Task: estimate the vdW-DF-C09 result for a (010) slab of Si5C3 in Cm, No. 8 (thickness t = 6.4 Å).
Answer: E_vac − E_CBM 4.72 eV

Task: estimate the HSE06@PBE result for the (11-20) surface of MgGeN2 in P3m1 (8.0 Å film).
Answer: E_vac − E_CBM 3.83 eV

Task: estimate the GGA-PBEsol result for a sheet of Bi2Sb2SeSTe4 (remark: doubtful).
Answer: E_vac − E_CBM 5.00 eV

Q: What does GGA-PBE give for a sheet of BN in Fmm2 (4 layers)?
A: The E_vac − E_CBM is 1.97 eV.
As measured, BN (cubic, F-43m) has an electron affinity of -0.3 eV.

Q: What does PBE+D3 give for the (110) surface of MgCdSe2 in I-42d (17.0 Å film)?
A: The E_vac − E_CBM is 4.15 eV.

Q: What does GGA-PBEsol give for a (001)-oriented slab of Rb2CaH4 (t ≈ 15 Å, outermost H atoms replaced with Br)?
A: The E_vac − E_CBM is 2.40 eV.

Task: estimate the GGA-PBE result for the (111) surface of vacancy-ordered double perovskite K2PtBr6 in Fm-3m (12.2 Å film).
Answer: E_vac − E_CBM 4.92 eV

Q: What does HSE06@PBE give for a (100)-oriented slab of ordered Mg0.8Zn0.2O (t_film ≈ 13 Å, surface ∥ parent {211}_cubic, outermost Mg → Sn)?
A: The E_vac − E_CBM is 4.14 eV.

Task: estimate the r²SCAN+D3(BJ) result for a (010) slab of niobium pentoxide (Nb2O5) in Pmmn, No. 59 (thickness t = 6.4 Å).
Answer: E_vac − E_CBM 3.76 eV
Experiment gives Nb2O5 (phase not stated) an electron affinity of 4.25 eV (from conduction band minimum versus vacuum).

Q: What does r²SCAN give for a (110) film of SiO2 (about 11 Å thick, with S for the outermost O)?
A: The E_vac − E_CBM is 3.85 eV.

Q: What does GGA-PBE give for the (11-20) surface of MgSiN2 in R3m (4.6 Å film)?
A: The E_vac − E_CBM is 3.78 eV.

Q: What does GGA-PBE give for the (11-20) surface of In3PAsSb in P3m1 (4.4 Å film)?
A: The E_vac − E_CBM is 3.34 eV.

Task: estimate the HSE06@PBE result for the (001) surface of α-PbF2 in Pnma (7.8 Å film).
Answer: E_vac − E_CBM 2.00 eV

Q: What does HSE06@PBE give for the (001) surface of HAlO2 in Pa-3 (7.1 Å film)?
A: The E_vac − E_CBM is 2.40 eV.

Task: estimate the GGA-PBE result for a (11-20) slab of ordered Ga0.5Al0.5P in P3m1, No. 156 (thickness t = 3.8 Å).
Answer: E_vac − E_CBM 3.78 eV

Q: What does PBE+D3(BJ) give for a two-dimensional structure of ordered WS0.5Se1.5 in Pmn21, No. 31 (layer count 3) (remark: doubtful)?
A: The E_vac − E_CBM is 4.33 eV.